formula  space group  case  experiment  functional  remark  result
Mg3ScAlSiO8  Cm  -  -  MACE-MPA-0+D3(BJ) (machine-learned potential)  -  incompressibility 162 GPa
ordered Ga0.5Al0.5Sb  Pmn21  -  Ga0.5Al0.5Sb (alloy, F-43m): Knoop hardness 335 kgf/mm² (polycrystal)  PET-OMat-S (machine-learned potential)  -  G_Hill 27.84 GPa; Hill Young's modulus EH 69.38 GPa; νH 0.246; empirical Vickers hardness estimate 4.204 GPa; longitudinal wave velocity of the polycrystalline aggregate 4.200 km/s; vt (polycrystal) 2.438 km/s
SrPd2Ge2  I4/mmm  (100) surface, 8.7 Å film  -  r²SCAN  -  electronic density of states near the Fermi level (within about 0.2 eV) 0.544 states/eV per atom
Ti2In3  P4/m  Ta substituting for Ti, 1 in 12  -  MACE-MPA-0 (machine-learned potential)  -  substitutional energy 0.91 eV
RbTeF6  -  (11-20) slab, slab thickness of about 8 Å, surface indexed in the ordered cell  -  r²SCAN  -  vacuum work function 7.00 eV
Mg4PtPdGe2  P-6m2  (11-20) surface plane, 4.4 Å thick  -  HSE  -  electronic density of states near the Fermi level (within about 0.2 eV) 0.260 states/eV per atom
SC16 GaAs  Pa-3  Fe substituting for Ga, 1 in 16  -  PET-OMat-S (machine-learned potential)  -  substitutional energy 1.44 eV
SrPbGeSe4  Ama2  -  -  LAK  -  calculated bandgap energy 2.04 eV
Mg2HfO4  C2/m  (100) surface plane, 5.3 Å thick  -  r²SCAN  -  CBM depth below vacuum 1.71 eV
Se2F  P1  -  -  HISS  -  calculated width of the largest electronic gap close to EF 2.258 eV; calculated energy separation between the highest filled and lowest empty states 2.258 eV
CaCu9Cd2  P4/mbm  (100) surface plane, 4.1 Å thick  -  r²SCAN  -  electronic density of states near the Fermi level (within about 0.2 eV) 0.398 states/eV per atom
Hg3AsS4Br  P63mc  Cu substituting for Hg, 1 in 12  -  HSE  doubtful: it relaxed to a cell whose proportions differ from the given one's by over 8%  substitutional energy 0.64 eV
AcZn2PN4  I-42m  As substituting for N, 1 in 16  -  r²SCAN+D3(BJ)-ATM  -  calculated width of the largest electronic gap close to EF 1.792 eV; calculated energy separation between the highest filled and lowest empty states 1.792 eV
LiZrCu2Au2  Imm2  -  -  HSE  doubtful: it includes the strain energy of another functional's geometry  enthalpy of formation -0.21 eV atom⁻¹
MoO2  Fm-3m  (110) surface plane, 8.7 Å thick  -  HISS  -  maximum atom-resolved spin moment 1.473 μ_B
ScIn2AlN4  R-3m  neutral interstitial oxygen atom (O_i), 32-atom host supercell, chemical potentials taken from the elemental phases  -  DFT-LDA  doubtful: it includes the strain energy of another functional's geometry  defect formation enthalpy ΔHf -0.51 eV